Q: What does r2SCAN meta-GGA give for BaSn2Te3 [P-3m1, trigonal] (17% unlike-species pairs, P3m1 ordering)?
A: The ΔE_f is -0.84 eV atom⁻¹.

Q: What does r2SCAN+D3(BJ) give for Mo3SSe5 [Cm, monoclinic] (under biaxial strain of +1.5% in the (001) plane)?
A: The computed minimum vertical band gap is 1.502 eV.

Q: What does vdW-DF2 give for antipolar orthorhombic ZrO2 (under biaxial strain of +0.8% in the (001) plane)?
A: The computed VBM–CBM gap is 3.65 eV.
When unstrained ZrO2 (phase not stated) is measured, the band gap is 5.8 eV.

Q: What does DFT (PBEsol) give for In5AuSb6 [C222, orthorhombic]?
A: The density of states N(E) averaged over approximately E_F ± 0.4 eV is 0.378 states/eV per atom.

Q: What does DFT-LDA give for alpha-nitrogen (N)?
A: The volume is 17.2 Å^3/atom.

Q: What does DFT-LDA give for Xe [Im-3m, cubic]?
A: The m_e* is 0.33 m₀.

Task: estimate the PBEsol+DMFT result for TaW6Co [P4/mmm, tetragonal].
Answer: largest lasting magnetic moment of any d shell in the paramagnetic regime 0.903 μB, maximum instantaneous local moment of a d shell 1.643 μB and mass enhancement m*/m 1.697

Q: What does PET-OMat-S (machine-learned potential) give for NiAgSn6 [P3, trigonal]?
A: The modulus of rigidity (Hill average) is 4.61 GPa, the aggregate Young's modulus Y (VRH) is 13.45 GPa, the max. Γ phonon freq. (computed cell) is 213.5 cm⁻¹, the energy relative to the R-3 ordering is 13.03 meV/atom, the Poisson's ratio from the Hill-averaged bulk and shear moduli is 0.457 and the polycrystalline longitudinal elastic wave velocity v_l is 2.812 km/s.